DFT results

MgPd3Zn3 [R-3m, no. 166] by r2SCAN meta-GGA → ε1 at 633 nm -13, absorptive part ε2 of the complex permittivity for 633 nm light 8.6
LaPd8P2 [C2/m] by r2SCAN meta-GGA → ε1 at 633 nm -5.4, absorptive part ε2 of the complex permittivity for 633 nm light 20
Ni10Ga6B [P-31m, no. 162] by r2SCAN meta-GGA → ε1 at 633 nm -1.3, absorptive part ε2 of the complex permittivity for 633 nm light 16
La6P2Te3Se [C2/m, no. 12] by r2SCAN+rVV10 → ε1 at 633 nm 3.6, absorptive part ε2 of the complex permittivity for 633 nm light 1.7